Relaxed structures from a DFT study of the reaction N-H* + AlMe3 → N-AlMe2* + CH4 (first ligand exchange) on GaN(10-10), with one NH2 on each top Ga and one H on each top N

They can include metastable forms, forms that only their symmetry keeps from distorting, and reference structures, such as a clean host or a free molecule. Many lattices were held, and may come from another functional. Learned potentials proposed many of the starting structures, and made any amorphous part.

A slab (1 Al, 3 C, 48 Ga, 45 H and 60 N atoms), relaxed in r2SCAN+rVV10 with the first 72 atoms held:
157
Lattice="10.8451 0 0 -4.9375 9.0948 0 0 0 30" pbc="T T F"
H 2.153 0.94 6
H 4.947 2.454 6.001
H 7.739 3.969 6
H -0.313 5.485 6.001
H 2.476 7.003 6
H 5.271 8.517 6.001
H 4.32 0.944 6.148
H 7.113 2.458 6.148
H -0.94 3.975 6.149
H 1.854 5.49 6.149
H 4.644 7.007 6.148
H -3.407 8.523 6.148
N 1.445 0.383 6.471
N 4.237 1.899 6.471
N 7.03 3.414 6.471
N -1.023 4.93 6.472
N 1.769 6.446 6.472
N 4.561 7.962 6.471
H 8.385 1.216 7.479
H 0.332 2.733 7.479
H 3.125 4.248 7.479
H 5.918 5.764 7.479
H -2.135 7.279 7.479
H 0.656 8.796 7.479
Ga 1.394 0.711 8.309
Ga 4.186 2.227 8.309
Ga 6.979 3.743 8.309
Ga -1.074 5.258 8.309
Ga 1.718 6.775 8.31
Ga 4.51 8.29 8.309
N 8.537 0.934 8.448
N 0.484 2.45 8.448
N 3.276 3.966 8.448
N 6.068 5.481 8.448
N -1.985 6.997 8.448
N 0.807 8.513 8.448
Ga 6.809 0.778 9.312
N 3.084 0.95 9.274
Ga -1.244 2.294 9.312
N 5.876 2.466 9.274
Ga 1.548 3.81 9.312
N 8.668 3.982 9.274
Ga 4.341 5.326 9.312
N 0.615 5.498 9.275
Ga -3.712 6.841 9.312
N 3.407 7.013 9.274
Ga -0.92 8.357 9.312
N 6.199 8.529 9.274
N 7.122 0.198 11.127
Ga 2.79 1.514 11.105
N -0.93 1.714 11.127
Ga 5.582 3.03 11.106
N 1.862 3.23 11.127
Ga 8.374 4.546 11.106
N 4.654 4.745 11.127
Ga 0.321 6.062 11.106
N -3.399 6.261 11.127
Ga 3.113 7.577 11.106
N -0.607 7.777 11.128
Ga 5.905 9.093 11.105
Ga 5.421 0.001 12.048
N 1.697 0.198 12.031
Ga 8.213 1.517 12.047
N 4.489 1.714 12.031
Ga 0.16 3.033 12.048
N 7.282 3.229 12.032
Ga 2.952 4.549 12.048
N -0.771 4.745 12.031
Ga 5.745 6.064 12.048
N 2.021 6.261 12.031
Ga -2.309 7.58 12.048
N 4.813 7.777 12.031
Ga 1.394 0.759 13.865
N 8.515 0.956 13.882
Ga 4.186 2.275 13.867
N 0.464 2.472 13.878
Ga 6.979 3.788 13.865
N 3.259 3.989 13.878
Ga -1.073 5.305 13.866
N 6.048 5.503 13.877
Ga 1.716 6.825 13.868
N -2.006 7.017 13.878
Ga 4.508 8.339 13.869
N 0.787 8.537 13.882
Ga 6.818 0.753 14.814
N 3.093 0.955 14.788
Ga -1.234 2.272 14.809
N 5.889 2.471 14.792
Ga 1.557 3.791 14.804
N 8.678 3.986 14.788
Ga 4.348 5.308 14.8
N 0.626 5.505 14.789
Ga 7.139 6.823 14.799
N 3.417 7.022 14.801
Ga -0.916 8.336 14.805
N 6.209 8.536 14.794
Ga 0 0.024 16.617
Ga 2.774 1.531 16.61
N 9.91 1.713 16.637
Ga 5.565 3.054 16.606
N 1.858 3.232 16.627
Ga -2.473 4.57 16.605
N 4.65 4.759 16.635
Ga 0.313 6.08 16.613
N 7.437 6.265 16.631
Ga 3.097 7.584 16.628
N -0.612 7.777 16.631
N 7.118 0.188 16.653
N 1.719 0.165 17.503
N 4.5 1.696 17.475
N 7.3 3.203 17.482
N -0.757 4.719 17.482
N 2.033 6.223 17.507
N 4.83 7.761 17.503
Ga 8.228 1.476 17.605
Ga 0.177 3 17.608
Ga 2.965 4.498 17.611
Ga 5.756 6.047 17.568
Ga -2.284 7.542 17.611
Ga 0.486 9.069 17.606
H 1.539 0.562 18.436
H 4.342 2.066 18.42
H 7.135 3.502 18.443
H -0.988 5.054 18.424
H 1.802 6.568 18.448
H 4.705 8.068 18.47
N 0.567 2.378 19.333
N 3.422 3.844 19.321
N -2.003 6.782 19.317
N 8.589 1.082 19.405
N 6.025 5.544 19.427
N 0.683 8.438 19.366
H 2.762 3.125 19.617
H 5.58 4.63 19.559
H 7.036 5.436 19.561
H -1.039 6.921 19.617
H -0.226 1.831 19.678
H 8.417 0.149 19.761
H 3.163 7.134 19.83
H 1.492 8.833 19.837
H -0.113 8.687 19.948
H 0.726 3.113 20.017
H 3.402 4.556 20.047
H -2.58 7.207 20.039
H 8.208 1.728 20.089
H -4.283 8.79 20.135
C 3.494 6.907 20.852
Al 5.447 6.554 21.071
C -4.406 8.276 21.096
H 2.817 6.12 21.209
H 3.238 7.789 21.457
H -3.411 8.227 21.559
H 5.869 8.982 21.716
H 5.388 4.301 22.371
H 6.985 5.037 22.513
C 5.91 5.261 22.488
H 5.652 5.631 23.487

A slab (1 Al, 3 C, 48 Ga, 45 H and 60 N atoms), relaxed in r2SCAN+rVV10 with the first 72 atoms held:
157
Lattice="10.8451 0 0 -4.9375 9.0948 0 0 0 30" pbc="T T F"
H 2.153 0.94 6
H 4.947 2.454 6.001
H 7.739 3.969 6
H -0.313 5.485 6.001
H 2.476 7.003 6
H 5.271 8.517 6.001
H 4.32 0.944 6.148
H 7.113 2.458 6.148
H -0.94 3.975 6.149
H 1.854 5.49 6.149
H 4.644 7.007 6.148
H -3.407 8.523 6.148
N 1.445 0.383 6.471
N 4.237 1.899 6.471
N 7.03 3.414 6.471
N -1.023 4.93 6.472
N 1.769 6.446 6.472
N 4.561 7.962 6.471
H 8.385 1.216 7.479
H 0.332 2.733 7.479
H 3.125 4.248 7.479
H 5.918 5.764 7.479
H -2.135 7.279 7.479
H 0.656 8.796 7.479
Ga 1.394 0.711 8.309
Ga 4.186 2.227 8.309
Ga 6.979 3.743 8.309
Ga -1.074 5.258 8.309
Ga 1.718 6.775 8.31
Ga 4.51 8.29 8.309
N 8.537 0.934 8.448
N 0.484 2.45 8.448
N 3.276 3.966 8.448
N 6.068 5.481 8.448
N -1.985 6.997 8.448
N 0.807 8.513 8.448
Ga 6.809 0.778 9.312
N 3.084 0.95 9.274
Ga -1.244 2.294 9.312
N 5.876 2.466 9.274
Ga 1.548 3.81 9.312
N 8.668 3.982 9.274
Ga 4.341 5.326 9.312
N 0.615 5.498 9.275
Ga -3.712 6.841 9.312
N 3.407 7.013 9.274
Ga -0.92 8.357 9.312
N 6.199 8.529 9.274
N 7.122 0.198 11.127
Ga 2.79 1.514 11.105
N -0.93 1.714 11.127
Ga 5.582 3.03 11.106
N 1.862 3.23 11.127
Ga 8.374 4.546 11.106
N 4.654 4.745 11.127
Ga 0.321 6.062 11.106
N -3.399 6.261 11.127
Ga 3.113 7.577 11.106
N -0.607 7.777 11.128
Ga 5.905 9.093 11.105
Ga 5.421 0.001 12.048
N 1.697 0.198 12.031
Ga 8.213 1.517 12.047
N 4.489 1.714 12.031
Ga 0.16 3.033 12.048
N 7.282 3.229 12.032
Ga 2.952 4.549 12.048
N -0.771 4.745 12.031
Ga 5.745 6.064 12.048
N 2.021 6.261 12.031
Ga -2.309 7.58 12.048
N 4.813 7.777 12.031
Ga 1.395 0.756 13.865
N 8.518 0.956 13.878
Ga 4.185 2.275 13.867
N 0.464 2.47 13.879
Ga 6.977 3.79 13.869
N 3.256 3.988 13.877
Ga -1.074 5.305 13.866
N 6.049 5.505 13.884
Ga 1.716 6.823 13.866
N -2.004 7.018 13.879
Ga 4.509 8.336 13.865
N 0.789 8.537 13.881
Ga 6.819 0.761 14.803
N 3.095 0.954 14.788
Ga 9.608 2.275 14.802
N 5.885 2.472 14.795
Ga 1.556 3.788 14.803
N 8.678 3.989 14.797
Ga 4.346 5.302 14.807
N 0.626 5.502 14.789
Ga -3.7 6.82 14.81
N 3.417 7.019 14.791
Ga -0.911 8.334 14.808
N 6.209 8.533 14.79
Ga -0.008 0.023 16.607
N 7.124 0.212 16.638
Ga 2.78 1.53 16.609
N 9.905 1.719 16.636
Ga 5.571 3.041 16.62
N 1.865 3.232 16.628
Ga -2.476 4.561 16.62
N 4.649 4.738 16.638
Ga 0.315 6.079 16.611
N -3.392 6.26 16.645
Ga 3.093 7.597 16.61
N -0.611 7.773 16.634
N 1.711 0.173 17.488
N 4.502 1.675 17.496
N 7.291 3.209 17.505
N -0.746 4.713 17.496
N 2.035 6.232 17.492
N 4.826 7.752 17.472
Ga 8.221 1.507 17.582
Ga 0.197 2.988 17.604
Ga 2.973 4.518 17.61
Ga 5.763 6.024 17.589
Ga -2.297 7.555 17.616
Ga 0.504 9.045 17.611
H 1.476 0.54 18.421
H 7.075 3.585 18.44
H 1.855 6.632 18.424
H 4.68 8.025 18.444
H 4.287 1.98 18.45
H -0.884 5.029 18.459
N 0.524 2.26 19.311
N 6.075 5.432 19.336
N 0.952 8.383 19.317
N 8.527 1.001 19.439
N 3.167 3.897 19.376
N -1.899 7.162 19.41
H 8.082 0.09 19.585
H 9.537 0.87 19.553
H 1.461 2.552 19.605
H 0.153 7.822 19.63
H 4.112 3.782 19.725
H -2.142 4.226 19.799
H 6.759 6 19.826
H -2.081 6.239 19.791
H 5.664 2.377 19.935
H 5.244 5.404 19.918
H 5.979 0.028 20.009
H -0.108 2.607 20.028
H 2.661 4.431 20.076
H -2.24 7.838 20.086
C -2.035 3.882 20.836
C 6.016 2.244 20.966
Al 7.998 2.069 21.062
H -0.989 4.026 21.133
H 5.426 1.432 21.408
H 8.22 4.579 21.446
H 5.725 3.157 21.501
H 9.829 0.854 22.449
C 8.738 0.963 22.516
H 3.382 9.042 22.53
H 8.535 1.391 23.505

A slab (1 Al, 3 C, 48 Ga, 45 H and 60 N atoms), relaxed in r2SCAN+rVV10 with the first 72 atoms held:
157
Lattice="10.8451 0 0 -4.9375 9.0948 0 0 0 30" pbc="T T F"
H 2.153 0.94 6
H 4.947 2.454 6.001
H 7.739 3.969 6
H -0.313 5.485 6.001
H 2.476 7.003 6
H 5.271 8.517 6.001
H 4.32 0.944 6.148
H 7.113 2.458 6.148
H -0.94 3.975 6.149
H 1.854 5.49 6.149
H 4.644 7.007 6.148
H -3.407 8.523 6.148
N 1.445 0.383 6.471
N 4.237 1.899 6.471
N 7.03 3.414 6.471
N -1.023 4.93 6.472
N 1.769 6.446 6.472
N 4.561 7.962 6.471
H 8.385 1.216 7.479
H 0.332 2.733 7.479
H 3.125 4.248 7.479
H 5.918 5.764 7.479
H -2.135 7.279 7.479
H 0.656 8.796 7.479
Ga 1.394 0.711 8.309
Ga 4.186 2.227 8.309
Ga 6.979 3.743 8.309
Ga -1.074 5.258 8.309
Ga 1.718 6.775 8.31
Ga 4.51 8.29 8.309
N 8.537 0.934 8.448
N 0.484 2.45 8.448
N 3.276 3.966 8.448
N 6.068 5.481 8.448
N -1.985 6.997 8.448
N 0.807 8.513 8.448
Ga 6.809 0.778 9.312
N 3.084 0.95 9.274
Ga -1.244 2.294 9.312
N 5.876 2.466 9.274
Ga 1.548 3.81 9.312
N 8.668 3.982 9.274
Ga 4.341 5.326 9.312
N 0.615 5.498 9.275
Ga -3.712 6.841 9.312
N 3.407 7.013 9.274
Ga -0.92 8.357 9.312
N 6.199 8.529 9.274
N 7.122 0.198 11.127
Ga 2.79 1.514 11.105
N -0.93 1.714 11.127
Ga 5.582 3.03 11.106
N 1.862 3.23 11.127
Ga 8.374 4.546 11.106
N 4.654 4.745 11.127
Ga 0.321 6.062 11.106
N -3.399 6.261 11.127
Ga 3.113 7.577 11.106
N -0.607 7.777 11.128
Ga 5.905 9.093 11.105
Ga 5.421 0.001 12.048
N 1.697 0.198 12.031
Ga 8.213 1.517 12.047
N 4.489 1.714 12.031
Ga 0.16 3.033 12.048
N 7.282 3.229 12.032
Ga 2.952 4.549 12.048
N -0.771 4.745 12.031
Ga 5.745 6.064 12.048
N 2.021 6.261 12.031
Ga -2.309 7.58 12.048
N 4.813 7.777 12.031
Ga 1.395 0.757 13.865
N 8.518 0.957 13.878
Ga 4.184 2.276 13.867
N 0.464 2.471 13.88
Ga 6.977 3.791 13.869
N 3.255 3.989 13.879
Ga -1.074 5.306 13.866
N 6.047 5.505 13.884
Ga 1.716 6.823 13.866
N -2.004 7.019 13.878
Ga 4.51 8.336 13.865
N 0.789 8.537 13.88
Ga 6.817 0.763 14.8
N 3.095 0.956 14.79
Ga 9.608 2.276 14.802
N 5.884 2.474 14.797
Ga 1.556 3.788 14.808
N -2.167 3.99 14.796
Ga 4.346 5.302 14.81
N 0.625 5.503 14.79
Ga -3.701 6.821 14.808
N 3.418 7.019 14.79
Ga -0.912 8.336 14.806
N 6.209 8.534 14.79
Ga -0.007 0.025 16.608
N 7.121 0.212 16.635
Ga 2.777 1.532 16.61
N 9.903 1.72 16.637
Ga 5.571 3.045 16.622
N 1.864 3.234 16.634
Ga -2.475 4.565 16.619
N 4.647 4.74 16.644
Ga 0.311 6.08 16.611
N -3.394 6.263 16.64
Ga 3.094 7.6 16.606
N -0.614 7.776 16.632
N 1.711 0.175 17.49
N 4.501 1.677 17.497
N 7.293 3.213 17.504
N -0.748 4.715 17.499
N 2.033 6.239 17.489
N 4.825 7.754 17.471
Ga 8.219 1.507 17.578
Ga 0.192 2.988 17.611
Ga 2.966 4.527 17.616
Ga 5.763 6.029 17.589
Ga -2.3 7.555 17.612
Ga 0.503 9.043 17.605
H 1.472 0.546 18.422
H 7.092 3.597 18.439
H 1.854 6.639 18.421
H 4.675 8.025 18.443
H 4.308 1.967 18.458
H -0.887 5.051 18.456
N 0.51 2.247 19.315
N 6.086 5.448 19.337
N 0.94 8.375 19.313
N 8.486 0.983 19.436
N 3.084 3.977 19.409
N -1.893 7.103 19.391
H 8.043 0.067 19.561
H 9.493 0.854 19.576
H 1.417 2.608 19.628
H 0.166 7.775 19.613
H 5.679 2.569 19.81
H 3.97 3.666 19.793
H 5.235 5.232 19.847
H -2.243 6.225 19.76
H -2.057 4.172 19.885
H 6.61 6.11 19.899
H 5.945 0.008 20.021
H -0.157 2.57 20.012
H 2.676 4.619 20.081
H -2.126 7.822 20.071
C 5.93 2.315 20.847
C -2.05 3.8 20.917
Al 7.896 2.027 21.054
H 5.255 1.515 21.172
H -1.022 3.879 21.29
H 5.667 3.199 21.444
H 8.201 4.519 21.497
H 9.545 0.656 22.526
C 8.462 0.836 22.521
H 3.042 8.945 22.47
H 8.214 1.247 23.507

A slab (1 Al, 3 C, 48 Ga, 45 H and 60 N atoms), relaxed in r2SCAN+rVV10 with the first 72 atoms held:
157
Lattice="10.8451 0 0 -4.9375 9.0948 0 0 0 30" pbc="T T F"
H 2.153 0.94 6
H 4.947 2.454 6.001
H 7.739 3.969 6
H -0.313 5.485 6.001
H 2.476 7.002 6
H 5.27 8.517 6.001
H 4.32 0.944 6.148
H 7.113 2.458 6.148
H -0.94 3.975 6.149
H 1.854 5.49 6.149
H 4.644 7.007 6.148
H -3.407 8.523 6.148
N 1.445 0.383 6.471
N 4.237 1.899 6.471
N 7.03 3.414 6.471
N -1.023 4.93 6.472
N 1.769 6.446 6.472
N 4.561 7.962 6.471
H 8.385 1.216 7.479
H 0.332 2.733 7.479
H 3.125 4.248 7.479
H 5.918 5.764 7.479
H -2.136 7.279 7.479
H 0.656 8.796 7.479
Ga 1.394 0.711 8.309
Ga 4.186 2.227 8.309
Ga 6.978 3.742 8.309
Ga -1.074 5.258 8.31
Ga 1.718 6.775 8.31
Ga 4.51 8.29 8.309
N 8.537 0.934 8.448
N 0.484 2.45 8.448
N 3.276 3.966 8.448
N 6.068 5.481 8.448
N -1.985 6.997 8.448
N 0.807 8.513 8.448
Ga 6.809 0.778 9.312
N 3.084 0.95 9.274
Ga -1.244 2.294 9.312
N 5.876 2.466 9.274
Ga 1.548 3.81 9.312
N 8.668 3.982 9.274
Ga 4.341 5.326 9.312
N 0.615 5.498 9.275
Ga -3.712 6.842 9.312
N 3.407 7.013 9.274
Ga -0.92 8.357 9.312
N 6.199 8.529 9.274
N 7.122 0.198 11.128
Ga 2.79 1.514 11.105
N -0.93 1.714 11.127
Ga 5.582 3.03 11.106
N 1.862 3.23 11.127
Ga 8.374 4.546 11.106
N 4.654 4.746 11.127
Ga 0.321 6.062 11.106
N -3.399 6.261 11.127
Ga 3.113 7.577 11.106
N -0.607 7.777 11.128
Ga 5.905 9.093 11.105
Ga 5.421 0.001 12.048
N 1.697 0.198 12.031
Ga 8.213 1.517 12.047
N 4.49 1.714 12.031
Ga 0.16 3.033 12.048
N 7.282 3.229 12.032
Ga 2.952 4.549 12.048
N -0.771 4.745 12.031
Ga 5.744 6.064 12.048
N 2.021 6.261 12.031
Ga -2.309 7.58 12.048
N 4.813 7.777 12.031
Ga 1.395 0.758 13.865
N 8.516 0.957 13.883
Ga 4.185 2.275 13.866
N 0.465 2.471 13.877
Ga 6.979 3.789 13.865
N 3.258 3.989 13.879
Ga -1.074 5.306 13.865
N 6.049 5.504 13.878
Ga 1.716 6.824 13.867
N -2.006 7.018 13.881
Ga 4.508 8.339 13.868
N 0.787 8.536 13.881
Ga 6.816 0.754 14.812
N 3.094 0.955 14.788
Ga -1.233 2.274 14.806
N 5.887 2.471 14.79
Ga 1.556 3.79 14.802
N 8.678 3.988 14.79
Ga 4.349 5.309 14.8
N 0.626 5.504 14.79
Ga 7.139 6.823 14.804
N 3.416 7.021 14.798
Ga -0.913 8.335 14.81
N 6.209 8.537 14.794
Ga -0.004 0.018 16.617
N 7.117 0.191 16.649
Ga 2.777 1.532 16.609
N -0.928 1.716 16.637
Ga 5.563 3.054 16.606
N 1.854 3.23 16.626
Ga -2.475 4.574 16.608
N 4.651 4.76 16.635
Ga 0.307 6.079 16.612
N 7.433 6.267 16.638
Ga 3.105 7.592 16.623
N -0.606 7.781 16.638
N 1.719 0.169 17.497
N 4.5 1.694 17.485
N 7.294 3.209 17.472
N -0.757 4.722 17.494
N 2.033 6.223 17.497
N 4.827 7.762 17.505
Ga 8.233 1.484 17.59
Ga 0.171 3.004 17.607
Ga 2.969 4.493 17.6
Ga 5.749 6.054 17.58
Ga -2.282 7.54 17.616
Ga 0.494 9.077 17.618
H 1.571 0.532 18.444
H 4.323 2.089 18.419
H 7.144 3.483 18.443
H -0.996 5.089 18.427
H 4.642 8.146 18.443
H 1.849 6.508 18.461
N 8.563 0.917 19.345
N 3.395 3.816 19.308
N -1.98 6.803 19.324
N 0.587 2.447 19.356
N 5.991 5.519 19.438
N 0.586 8.555 19.418
H 5.554 4.598 19.544
H 2.664 3.16 19.592
H 6.996 5.403 19.595
H -1.083 7.182 19.644
H 0.067 1.644 19.696
H 7.722 0.579 19.802
H 3.196 7.176 19.769
H 1.431 8.152 19.811
H 8.95 1.636 19.947
H 3.429 4.525 20.035
H -2.658 7.131 20.008
H -4.401 8.674 20.024
H 5.178 0.143 20.084
H 0.501 3.167 20.068
C 3.401 6.868 20.802
C 6.323 8.263 21.036
H 2.693 6.074 21.067
Al 5.355 6.526 21.062
H 3.143 7.732 21.43
H -3.53 8.27 21.504
H 5.724 9.003 21.583
H 5.299 4.291 22.39
C 5.809 5.257 22.503
H 6.885 5.044 22.554
H 5.526 5.637 23.492

A slab (48 Ga, 36 H and 60 N atoms), relaxed in r2SCAN+rVV10 with the first 72 atoms held:
144
Lattice="10.8451 0 0 -4.9375 9.0948 0 0 0 30" pbc="T T F"
H 2.153 0.94 6
H 4.947 2.454 6.001
H 7.739 3.969 6
H -0.313 5.485 6.001
H 2.476 7.002 6
H 5.27 8.517 6.001
H 4.32 0.944 6.148
H 7.113 2.458 6.148
H -0.94 3.975 6.149
H 1.854 5.49 6.149
H 4.644 7.007 6.148
H -3.407 8.523 6.148
N 1.445 0.383 6.471
N 4.237 1.899 6.471
N 7.03 3.414 6.471
N -1.023 4.93 6.472
N 1.769 6.446 6.472
N 4.561 7.962 6.471
H 8.385 1.216 7.479
H 0.332 2.733 7.479
H 3.125 4.248 7.479
H 5.918 5.764 7.479
H -2.136 7.279 7.479
H 0.656 8.796 7.479
Ga 1.394 0.711 8.309
Ga 4.186 2.227 8.309
Ga 6.978 3.742 8.309
Ga -1.074 5.258 8.31
Ga 1.718 6.775 8.31
Ga 4.51 8.29 8.309
N 8.537 0.934 8.448
N 0.484 2.45 8.448
N 3.276 3.966 8.448
N 6.068 5.481 8.448
N -1.985 6.997 8.448
N 0.807 8.513 8.448
Ga 6.809 0.778 9.312
N 3.084 0.95 9.274
Ga -1.244 2.294 9.312
N 5.876 2.466 9.274
Ga 1.548 3.81 9.312
N 8.668 3.982 9.274
Ga 4.341 5.326 9.312
N 0.615 5.498 9.275
Ga -3.712 6.842 9.312
N 3.407 7.013 9.274
Ga -0.92 8.357 9.312
N 6.199 8.529 9.274
N 7.122 0.198 11.128
Ga 2.79 1.514 11.105
N -0.93 1.714 11.127
Ga 5.582 3.03 11.106
N 1.862 3.23 11.127
Ga 8.374 4.546 11.106
N 4.654 4.746 11.127
Ga 0.321 6.062 11.106
N -3.399 6.261 11.127
Ga 3.113 7.577 11.106
N -0.607 7.777 11.128
Ga 5.905 9.093 11.105
Ga 5.421 0.001 12.048
N 1.697 0.198 12.031
Ga 8.213 1.517 12.047
N 4.49 1.714 12.031
Ga 0.16 3.033 12.048
N 7.282 3.229 12.032
Ga 2.952 4.549 12.048
N -0.771 4.745 12.031
Ga 5.744 6.064 12.048
N 2.021 6.261 12.031
Ga -2.309 7.58 12.048
N 4.813 7.777 12.031
Ga 1.396 0.757 13.866
N 8.517 0.955 13.879
Ga 4.186 2.277 13.866
N 0.464 2.47 13.879
Ga 6.98 3.789 13.867
N 3.255 3.988 13.88
Ga -1.073 5.305 13.865
N 6.048 5.502 13.88
Ga 1.718 6.824 13.867
N -2.005 7.018 13.879
Ga 4.511 8.337 13.866
N 0.787 8.535 13.88
Ga 6.817 0.756 14.805
N 3.096 0.957 14.792
Ga 9.609 2.272 14.806
N 5.888 2.472 14.792
Ga 1.555 3.787 14.805
N -2.164 3.988 14.792
Ga 4.349 5.304 14.806
N 0.627 5.503 14.791
Ga 7.14 6.82 14.806
N 3.42 7.02 14.792
Ga -0.914 8.335 14.805
N -4.634 8.535 14.792
Ga -0.009 0.018 16.614
N 7.113 0.196 16.636
Ga 2.783 1.534 16.613
N 9.904 1.712 16.637
Ga 5.577 3.05 16.613
N 1.85 3.227 16.636
Ga -2.478 4.566 16.612
N 4.643 4.744 16.636
Ga 0.312 6.081 16.612
N 7.436 6.261 16.636
Ga 3.108 7.598 16.613
N -0.619 7.776 16.635
N 1.715 0.178 17.497
N 4.51 1.69 17.498
N 7.301 3.209 17.495
N -0.753 4.724 17.499
N 2.038 6.239 17.494
N 4.833 7.754 17.501
Ga 8.218 1.481 17.601
Ga 0.166 2.995 17.605
Ga 2.956 4.51 17.599
Ga 5.752 6.025 17.604
Ga -2.305 7.547 17.601
Ga 0.492 9.053 17.604
H 1.531 0.557 18.434
H 4.333 2.062 18.438
H 7.119 3.585 18.434
H -0.93 5.096 18.439
H 1.857 6.613 18.434
H 4.655 8.125 18.441
N 0.481 2.32 19.343
N 6.073 5.354 19.343
N 0.807 8.384 19.345
N 8.525 0.847 19.356
N 3.272 3.872 19.352
N -1.991 6.909 19.353
H 7.825 0.146 19.602
H -0.258 1.663 19.599
H 2.566 3.181 19.607
H 5.345 4.684 19.596
H -2.687 6.204 19.6
H 0.077 7.716 19.596
H 5.734 0.004 20.068
H 8.46 1.572 20.065
H 0.493 3.031 20.068
H 3.227 4.599 20.061
H 6.067 6.066 20.069
H -2.056 7.632 20.065

A slab (1 Al, 2 C, 48 Ga, 41 H and 60 N atoms), relaxed in r2SCAN+rVV10 with the first 72 atoms held:
152
Lattice="10.8451 0 0 -4.9375 9.0948 0 0 0 30" pbc="T T F"
H 2.153 0.94 6
H 4.947 2.454 6.001
H 7.739 3.969 6
H -0.313 5.485 6.001
H 2.476 7.003 6
H 5.271 8.517 6.001
H 4.32 0.944 6.148
H 7.113 2.458 6.148
H -0.94 3.975 6.149
H 1.854 5.49 6.149
H 4.644 7.007 6.148
H -3.407 8.523 6.148
N 1.445 0.383 6.471
N 4.237 1.899 6.471
N 7.03 3.414 6.471
N -1.023 4.93 6.472
N 1.769 6.446 6.472
N 4.561 7.962 6.471
H 8.385 1.216 7.479
H 0.332 2.733 7.479
H 3.125 4.248 7.479
H 5.918 5.764 7.479
H -2.135 7.279 7.479
H 0.656 8.796 7.479
Ga 1.394 0.711 8.309
Ga 4.186 2.227 8.309
Ga 6.979 3.743 8.309
Ga -1.074 5.258 8.309
Ga 1.718 6.775 8.31
Ga 4.51 8.29 8.309
N 8.537 0.934 8.448
N 0.484 2.45 8.448
N 3.276 3.966 8.448
N 6.068 5.481 8.448
N -1.985 6.997 8.448
N 0.807 8.513 8.448
Ga 6.809 0.778 9.312
N 3.084 0.95 9.274
Ga -1.244 2.294 9.312
N 5.876 2.466 9.274
Ga 1.548 3.81 9.312
N 8.668 3.982 9.274
Ga 4.341 5.326 9.312
N 0.615 5.498 9.275
Ga -3.712 6.841 9.312
N 3.407 7.013 9.274
Ga -0.92 8.357 9.312
N 6.199 8.529 9.274
N 7.122 0.198 11.127
Ga 2.79 1.514 11.105
N -0.93 1.714 11.127
Ga 5.582 3.03 11.106
N 1.862 3.23 11.127
Ga 8.374 4.546 11.106
N 4.654 4.745 11.127
Ga 0.321 6.062 11.106
N -3.399 6.261 11.127
Ga 3.113 7.577 11.106
N -0.607 7.777 11.128
Ga 5.905 9.093 11.105
Ga 5.421 0.001 12.048
N 1.697 0.198 12.031
Ga 8.213 1.517 12.047
N 4.489 1.714 12.031
Ga 0.16 3.033 12.048
N 7.282 3.229 12.032
Ga 2.952 4.549 12.048
N -0.771 4.745 12.031
Ga 5.745 6.064 12.048
N 2.021 6.261 12.031
Ga -2.309 7.58 12.048
N 4.813 7.777 12.031
Ga 1.402 0.761 13.87
N 8.518 0.958 13.882
Ga 4.184 2.274 13.872
N 0.467 2.471 13.877
Ga 6.971 3.785 13.869
N 3.258 3.987 13.881
Ga -1.074 5.305 13.864
N 6.049 5.503 13.876
Ga 1.716 6.822 13.863
N -2.004 7.02 13.882
Ga 4.508 8.337 13.864
N 0.787 8.536 13.879
Ga 6.813 0.764 14.803
N 3.097 0.961 14.811
Ga -1.232 2.277 14.804
N 5.878 2.473 14.809
Ga 1.558 3.781 14.804
N 8.674 3.985 14.781
Ga 4.356 5.302 14.803
N 0.629 5.499 14.784
Ga 7.137 6.822 14.801
N 3.417 7.015 14.784
Ga -0.914 8.343 14.807
N -4.633 8.537 14.782
Ga -0.006 0.023 16.598
N 7.115 0.213 16.634
N -0.911 1.729 16.641
N 1.868 3.213 16.64
Ga 8.357 4.568 16.596
N 4.664 4.743 16.64
Ga 0.309 6.093 16.6
N 7.423 6.26 16.635
Ga 3.089 7.606 16.597
N -0.608 7.794 16.636
Ga 2.831 1.522 16.659
Ga 5.546 3.008 16.652
N 1.713 0.15 17.49
N 7.299 3.203 17.481
Ga 2.964 4.529 17.541
N -0.769 4.735 17.455
N 2.036 6.231 17.48
N 4.809 7.778 17.462
Ga 8.247 1.483 17.586
Ga 0.176 3.045 17.599
Ga 5.737 6.067 17.598
Ga -2.278 7.515 17.597
Ga 0.496 9.092 17.613
N 4.489 1.716 17.653
H 7.142 3.49 18.447
H -0.995 5.119 18.386
H 1.798 6.588 18.416
H 4.584 8.142 18.398
H 1.555 0.448 18.453
N 8.663 0.853 19.323
N 3.334 3.944 19.345
N -1.898 6.768 19.285
N 0.947 8.333 19.295
Al 4.239 2.231 19.492
N 0.499 2.906 19.451
N 5.712 5.76 19.462
H 1.905 8.572 19.546
H 9.547 1.264 19.617
H 3.947 4.667 19.749
H -1.055 7.155 19.702
H 2.429 3.91 19.824
H 0.911 2.081 19.87
H 6.427 5.166 19.869
H 7.987 1.135 20.028
H -0.279 3.196 20.034
H 5.73 6.632 19.984
H -2.643 6.851 19.968
H 0.374 8.652 20.07
H 2.266 0.453 20.197
H 6.761 3.033 20.234
C 3.079 1.057 20.616
C 5.848 2.564 20.618
H 6.167 1.632 21.102
H 3.692 0.34 21.179
H 2.623 1.7 21.384
H 5.505 3.215 21.435
